Li2TaNbO6 in R3 | DFT-r2SCAN (remark: doubtful) | average electron effective mass: 1.31 mₑ
Cd2PI in R3m, (0001) biaxial strain, ε = -0.75% | PET-OMat-S+D3(BJ) (machine-learned potential) | average volume per atom: 31 Å³ per atom
TiWAl4 in F222 | PET-OMat-S (machine-learned potential) (remark: without LO-TO splitting) | ω_max(Γ): 375 cm-1
NaZnP in P6_3mc | DFT-PBEsol | lowest optical phonon frequency at Γ (imaginary shown as negative): 24.70 cm-1
CSi9 in I-4m2 | GFN1-xTB (tight binding) | bulk modulus B_0: 103 GPa
Ir2Pd2Si3Ge in Pm | PET-OMat-S (machine-learned potential) | G_Hill: 79.75 GPa | modulus of elasticity (Hill average): 207.7 GPa | Hill-averaged Poisson ratio: 0.302 | isotropic aggregate V_P: 5.215 km s⁻¹ | transverse sound velocity v_t of the polycrystalline aggregate: 2.778 km s⁻¹ | Debye temperature (elastic): 373.4 K
PbZr3O4F6 in Fm-3m, (001) biaxial strain, ε = -1.5% | CHGNet 0.3.0 (machine-learned potential) | energy difference ΔE with respect to the unstrained lattice: 3.215 meV per atom | average in-plane stress (tensile positive): -2.905 GPa
Mg2CdPAs in P3m1, (0001)-plane biaxial strain: +2.4%, cell clamped out of plane | DFT-PBE | nearest-neighbor distance averaged over all atoms: 2.724 angstrom | minimum first-shell distance around Cd: 2.697 angstrom | largest Cd–ligand distance in the first coordination shell: 2.723 angstrom
Mg2BiTe2 in P63/mmc | PBE+D3(BJ) | average volume per atom: 28 Å³ per atom
IrNiGeSi in Pm | DFT-PBEsol | minimum first-shell distance around Ge: 2.359 angstrom | largest Ge–ligand distance in the first coordination shell: 2.795 angstrom
Ti3NiSi8 in Pm-3m | PET-OMat-S (machine-learned potential) | enthalpy of formation: -0.1 eV per atom
TaHfN in P4/nmm | DFT-r2SCAN | electronic density of states near the Fermi level (within about 0.2 eV): 0.418 states/eV per atom